At the HSE level, YScF6 (Fm-3m) (remark: doubtful: it includes the strain energy of another functional's geometry) shows an energy of mixing ΔE_mix (reference states: ScF3 and YF3, both in space group Pm-3m) of -2.318 meV per atom.